Calculated properties

HSE06 gives a (011) slab of orthorhombic La7GdO12 [I212121] (terminated by LaO2 over O, 2 La, O, LaO2 and La4O6, from the bulk band edges) a VBM depth below vacuum of 5.12 eV.

HSE06 predicts that the (001) surface of Mg2Ta2O7 [P-1] (ending in O over O and Ta, from the bulk band edges) has a VBM depth below vacuum of 8.90 eV.

HSE06 predicts that a (010) slab of orthorhombic Pb5ZrTi4O15 [Cmm2] (terminated by half a layer of O over PbTiO, 2 O, PbTiO, 2 O and PbZrO, from the bulk band edges) has a VBM depth below vacuum of 6.50 eV.

HSE06 predicts that the (001) surface of α-CoV2O6 [C2/m] (ending in O over V, from the bulk band edges) has a VBM depth below vacuum of 7.22 eV.

HSE06 predicts that a (100) slab of tetragonal Mg2HgZn2Se5 [I-4m2] (terminated by Mg2HgZn2Se5 over Mg2HgZn2Se5, from the bulk band edges) has a VBM depth below vacuum of 6.08 eV.

HSE06 predicts that a (010) slab of monoclinic Cs3AlGe2O7 [C2/c] (terminated by 2 Cs over O, from the bulk band edges) has a VBM depth below vacuum of 5.26 eV.

HSE06 predicts that a (100) slab of tetragonal TiSnO3 (terminated by TiO2 over SnO, from the bulk band edges) has a VBM depth below vacuum of 4.46 eV.

HSE06 gives a (102) slab of tetragonal Ba2CoF6 [I4/mmm] (terminated by half a layer of F over Ba, from the bulk band edges) a VBM depth below vacuum of 6.68 eV.

r2SCAN gives a (110) slab of stannite CuZn2InS4 [I-42m] (terminated by CuInS2 over S, from the bulk band edges) a VBM depth below vacuum of 5.35 eV.

r2SCAN gives a (21-30) slab of 8H-ZnS (terminated by ZnS (out of Zn3S3) over Zn2S2 (out of Zn3S3) and Zn2S2, from the bulk band edges) a VBM depth below vacuum of 6.35 eV. When ZnS (phase not stated) is measured, the ionisation energy is 7.5 eV (photothreshold).

r2SCAN gives a (11-20) slab of wurtzite ZnO [P63mc] (terminated by ZnO over ZnO, from the bulk band edges) a VBM depth below vacuum of 6.19 eV. Experiment gives ZnO (P63mc) an ionisation energy of 7.82 eV (photoemission threshold).

HSE06 gives a (11-2) slab of monoclinic La2Si3O9 [C2/m] (terminated by O over O and 2 O, from the bulk band edges) a VBM depth below vacuum of 8.02 eV.